Computed values

With r2SCAN, we obtain for MoRu4Co (R3, #146) (+1.6% biaxial strain in the (0001) plane) a lowest optical phonon at the zone centre (negative if imaginary) of 140.8 cm⁻¹.
With PBEsol, we obtain for LiCa2AgBr6 (R3, #146) (on the lattice of LiCa2AgCl6) a lowest optical phonon at the zone centre (negative if imaginary) of 41.43 cm⁻¹, a mean electronic relative permittivity of 4.154, a long-wavelength refractive index (mean over directions) of 2.038 and a birefringence (extraordinary less ordinary index) of 0.001.
Calculations on Ba2Sr2Mg4Si3Ge (I4mm, #107) with PET-OMAD-S (machine-learned potential) yield a lowest optical phonon at the zone centre (negative if imaginary) of 75.02 cm⁻¹.
With GAM, we obtain for TiNbNi2Zn2 (P-3m1, #164) (at 20 GPa) a lowest optical phonon at the zone centre (negative if imaginary) of 92.86 cm⁻¹.
With PET-MAD-S 1.6 (machine-learned potential), we obtain for K2CdThTe4 (P2/m, #10) a lowest optical phonon at the zone centre (negative if imaginary) of 36.69 cm⁻¹.
With PBEsol, we obtain for YRu2GeSi (I4mm, #107) (+1% biaxial strain in the (001) plane) a lowest optical phonon at the zone centre (negative if imaginary) of 128.1 cm⁻¹.
With r2SCAN+D3(BJ), we obtain for CuAgGa2Br8 (C2) (at 6 GPa) a lowest optical phonon at the zone centre (negative if imaginary) of 30.28 cm⁻¹, a mean electronic relative permittivity of 4.345 and a long-wavelength refractive index (mean over directions) of 2.084.
Calculations on rutile germania (+3.6% shear strain between [001] and [100]) with rigid-ion Morse (force field) yield a lowest optical phonon at the zone centre (negative if imaginary) of 210.9 cm⁻¹.
Calculations on CaVO2H (P4/mmm, #123) with r2SCAN (remark: not the ground state; doubtful) yield a lowest optical phonon at the zone centre (negative if imaginary) of 159.6 cm⁻¹.
With r2SCAN, we obtain for CoFeSb (P4/nmm, #129) a lowest optical phonon at the zone centre (negative if imaginary) of 108.1 cm⁻¹.
Calculations on MgGe2S2Se (Immm, #71) with PBEsol yield a lowest optical phonon at the zone centre (negative if imaginary) of -91.69 cm⁻¹.
Calculations on CsLiAuBi (Ama2, #40) with PET-OMAD-S (machine-learned potential) yield a lowest optical phonon at the zone centre (negative if imaginary) of 16.12 cm⁻¹.
With r2SCAN, we obtain for RhSn2 (I4/mcm, #140) (+3% biaxial strain in the (110) plane) a lowest optical phonon at the zone centre (negative if imaginary) of 78.63 cm⁻¹.
Calculations on FeNi2Ge (Fm-3m, #225) with HSE06 yield a lowest optical phonon at the zone centre (negative if imaginary) of 154.1 cm⁻¹.
Calculations on RbKCsTiOF5 (Imm2) with PBEsol yield a lowest optical phonon at the zone centre (negative if imaginary) of -64.01 cm⁻¹, a mean electronic relative permittivity of 2.259 and a long-wavelength refractive index (mean over directions) of 1.503.
With LDA, we obtain for SiSSe (Ima2, #46) (remark: doubtful: it relaxed to a cell whose proportions differ from the given one's by over 8%) a lowest optical phonon at the zone centre (negative if imaginary) of 61.65 cm⁻¹.
With MACE-MPA-0 (machine-learned potential), we obtain for Hf2Ti2Ru (R-3m) a lowest optical phonon at the zone centre (negative if imaginary) of 87.95 cm⁻¹.
Calculations on Ag2SnS2Se (Cmc21, #36) with r2SCAN yield a lowest optical phonon at the zone centre (negative if imaginary) of 24.63 cm⁻¹, a mean lattice thermal conductivity at 300 K of 0.358 W/(m K) and a mean lattice thermal conductivity at 300 K with a single isotope of each element of 0.359 W/(m K).
With vdW-DF2, we obtain for CaNi2InZn2 (P-3m1) a lowest optical phonon at the zone centre (negative if imaginary) of 56.19 cm⁻¹.
With r2SCAN, we obtain for barium trisulfide (BaS3) (P-421m, #113) a lowest optical phonon at the zone centre (negative if imaginary) of 68.88 cm⁻¹, a mean electronic relative permittivity of 5.460 and a long-wavelength refractive index (mean over directions) of 2.337.
With HSE06, we obtain for LaPd2Ga (R-3m, #166) (on the lattice of LaNi2Ga) a lowest optical phonon at the zone centre (negative if imaginary) of 108.6 cm⁻¹.
Calculations on K2CdBr2Cl2 (C2/m, #12) (-2.25% biaxial strain in the (001) plane, other dimensions held) with PBEsol yield a lowest optical phonon at the zone centre (negative if imaginary) of 54.57 cm⁻¹.
With MACE-MPA-0 (machine-learned potential), we obtain for In2PSb (R3m, #160) a lowest optical phonon at the zone centre (negative if imaginary) of 42.99 cm⁻¹.
With r2SCAN, we obtain for Al2CO (R-3m) (+0.75% biaxial strain in the (10-10) plane) a lowest optical phonon at the zone centre (negative if imaginary) of 153.6 cm⁻¹, a mean lattice thermal conductivity at 300 K of 13.15 W/(m K), a lattice thermal conductivity across the c axis at 300 K of 13.91 W/(m K), a lattice thermal conductivity along the c axis at 300 K of 11.62 W/(m K) and a mean lattice thermal conductivity at 300 K with a single isotope of each element of 13.16 W/(m K).
Calculations on Ta4ZrNbW2Co4 (Amm2, #38) (-0.75% biaxial strain in the (001) plane) with PET-OMAD-S (machine-learned potential) yield a lowest optical phonon at the zone centre (negative if imaginary) of 90.00 cm⁻¹.
Calculations on SrAu4Ag (F-43m, #216) with PBEsol yield a lowest optical phonon at the zone centre (negative if imaginary) of 50.84 cm⁻¹, an electron-phonon coupling constant λ of 0.337 and an electrons' mean free path at 300 K of 10.37 nm.
Calculations on Cd3HgSTe3 (P3m1, #156) with PBEsol yield a lowest optical phonon at the zone centre (negative if imaginary) of 19.86 cm⁻¹, a mean lattice thermal conductivity at 300 K of 1.562 W/(m K), a lattice thermal conductivity across the c axis at 300 K of 1.721 W/(m K), a lattice thermal conductivity along the c axis at 300 K of 1.244 W/(m K) and a mean lattice thermal conductivity at 300 K with a single isotope of each element of 1.573 W/(m K).
With Tersoff (force field), we obtain for Ge3Si7 (Imm2, #44) (-0.5% uniaxial strain along [010]) a lowest optical phonon at the zone centre (negative if imaginary) of 104.5 cm⁻¹.
Calculations on Zr2Ti2PbSb (I4mm, #107) with PBEsol yield a lowest optical phonon at the zone centre (negative if imaginary) of 79.18 cm⁻¹.
With PET-MAD-S 1.6 (machine-learned potential), we obtain for CdZnSeTe (P3m1, #156) (-4.5% biaxial strain in the (0001) plane, other dimensions held) a lowest optical phonon at the zone centre (negative if imaginary) of 16.16 cm⁻¹.
Calculations on tricobalt nitride (Co3N) (P-6m2, #187) with r2SCAN yield a lowest optical phonon at the zone centre (negative if imaginary) of -283.1 cm⁻¹.
With r2SCAN, we obtain for Zn2SeTe (P3m1) a lowest optical phonon at the zone centre (negative if imaginary) of 28.95 cm⁻¹.